r2SCAN run on Al7TiTa16O48 [Fmmm] finished: density = 8.32 g/cm³, cohesive energy = 7.13 eV/atom, states at Fermi level = 0.067 per eV per atom
HSE06 run on ZnAgLiSiO4 [Pc] finished: net moment = 0.0 μB/atom
r²SCANh run on beryllium selenide (BeSe) [C2/m] finished: volume = 19 Å³/atom
r2SCAN run on GaMo2N [Cmcm], (010) slab finished: surface energy = 1.1 J/m2
HSE06 run on InCo8La7Li16H64 [P-3m1] finished: theoretical band gap = 2.2 eV
r2SCAN run on Cu2GeSe2S [Imm2], neutral V_Cu center finished: change of the net moment by a vacancy = 0.00 μB
HSE06 run on Mg2Ge3O8 [R-3m] finished: energy of formation = -2.1 eV/atom
r2SCAN run on BiTiRuO6 [P312] finished: largest atomic moment = 1.54 μB, magnetisation = 0.00 T, lead of parallel spins over the best other order = -32 meV per magnetic atom
r2SCAN run on AuPtCo2Ta3 [Cmmm] finished: volume = 16 Å³/atom
r2SCAN run on Zn3Ni [P63/mmc], (10-10) slab, NSP calculation finished: surface energy = 1.1 J/m2
r²SCAN+rVV10 run on AlSi12C12NH [P-3m1] finished: energy of formation = -0.4 eV/atom
r2SCAN run on VCsTeO6 [Ima2], (001) slab finished: surface energy = 0.6 J/m2
r2SCAN run on RuLaNaH6 [F-43m] finished: shear modulus = 36 GPa, Young's modulus = 91 GPa
r2SCAN run on Zr3Mg2Sb3N [P63/mcm] finished: density = 6.57 g/cm³, cohesive energy = 4.43 eV/atom, states at Fermi level = 0.467 per eV per atom
HSE06 run on Na2SO4 [Fddd] finished: theoretical least direct gap = 7.29 eV
r2SCAN run on CuNi2MgLi2As3 [Amm2], (140) slab, NSP calculation finished: work function = 4.4 eV